Calculated properties

Au6Ca2Ge3 (No. 167)
functional: DFT-r2SCAN
ΔEf: -0.41 eV atom⁻¹

CdIn4P4S (R3m)
functional: DFT-HSE06
computed band gap Eg: 1.30 eV

In2SeSn (No. 122), (110)-oriented surface
functional: r²SCAN+rVV10
ionization energy: 4.73 eV

Ca2CuO3 (Immm)
functional: Boltzmann equation in r²SCAN+U
remark: without scattering by spins
lattice thermal conductivity anisotropy κ_max/κ_min at 300 K (r2SCAN+U, BTE): 1.30
minimum over directions of the lattice thermal conductivity κl at 300 K from Boltzmann transport using r2SCAN with a Hubbard U correction: 8.74 W/mK
average κ_lat (r2SCAN+U, 300 K): 9.71 W/mK

Li4CoF7 (P1)
functional: r²SCAN+U
remark: the magnetic order is undecided
net magnetization: 0.00 Bohr magnetons per atom

cubic La2O3 (No. 206)
functional: an optimally tuned hybrid with spin-orbit coupling
computed band gap Eg: 5.57 eV
experimental value: La2O3 (C-form, Ia-3): optical gap 5.6 eV (film, onset of strong absorption, UV absorption edge)

CaLiP (No. 62)
functional: DFT-HSE06
mean atomic volume: 19.0 Å³/atom

BiO6RuZr (No. 149)
functional: DFT-r2SCAN
remark: without scattering by spins
r2SCAN phonon thermal conductivity in the a direction at 300 K from Boltzmann transport theory: 2.13 W/mK
component of the lattice thermal conductivity tensor along b at 300 K (DFT-r2SCAN, BTE): 2.13 W/mK
lattice thermal conductivity κL in the c direction at 300 K from the phonon BTE with the r2SCAN functional: 1.95 W/mK
isotropic average of the lattice thermal conductivity tensor at 300 K without isotopic disorder (phonon Boltzmann equation, r2SCAN meta-GGA): 2.08 W/mK
lattice contribution to the thermal conductivity at 300 K, maximized over direction (Boltzmann equation, r2SCAN functional): 2.13 W/mK